Task: estimate the PBEsol ΔSCF on r2SCAN geometries result for interstitial O next to interstitial O in beta-Si3N4 in P63/m (charge -2, on the N site with 3 Si at 1.73 to 1.74 Å, atom: O with 2 Si at 1.61 to 1.76 Å, part of the defect) (remark: such values missed their lab check).
Answer: core-level O 1s binding-energy shift (relative to O on N's site at charge +1) -4.17 eV

Task: estimate the r2SCAN+rVV10 result for TiO2(110) (rutile, initially clean) + 2.6 HF(ads) per nm² (1.15 nm² cell) (remark: a rebuilt layer, which a real surface needn't reach; from a provisional projection; sensitive to the slab's thickness).
Answer: mean F-Ti ICOHP (added F bonded to 1 Ti) -5.72 eV and mean F-Ti bond order ICOBI (added F bonded to 1 Ti) 0.82

Task: estimate the LAK on r2SCAN geometries result for an O atom (bonded to 3 In and 1 Zn; 3.82 Å from the defect) at an O vacancy (charge +2; the missing O was bonded to 3 In; nearest metals In at 2.2 Å, In at 2.2 Å, In at 2.7 Å, In at 3.4 Å and In at 3.6 Å) in amorphous phase of In-Ga-Zn-O with 3:1:1 cation stoichiometry (remark: such values missed their lab check; a learned potential made the glass; includes a lasting rearrangement of the glass).
Answer: quadrupole coupling C_Q of ¹⁷O 1.50 MHz

Q: What does DFT (r2SCAN) give for an O atom (bonded to 2 Ga and 1 Zn at 1.85 to 1.99 Å) in amorphous ternary oxide containing gallium and zinc in a mole ratio of 5 to 1 (defect-free, quenched sample 1) (remark: such values missed their lab check; a learned potential made the glass)?
A: The quadrupole coupling C_Q of ¹⁷O is 3.04 MHz and the field-gradient asymmetry η is 0.58.